DFT results

Crystal & Symmetry & Method & Remark & Energy of mixing from HfAgGe2 and NbAgGe2 in the P4/nmm structure [meV/atom] \\
\hline
Ag₄NbHf₃Ge₈ & I4mm, No. 107 & HSE06 hybrid DFT & doubtful: it includes the strain energy of another functional's geometry & -2.565 \\